DFT results

C4S3Cl4 (No. 2) / r2SCAN+rVV10 / effective electron mass at 16° to the [1−10] direction: 1.4 m0 / effective electron mass at 15° to the [110] direction: 9.1 m0 / effective mass of electrons at an angle of 22° to the crystallographic c axis: 22 m0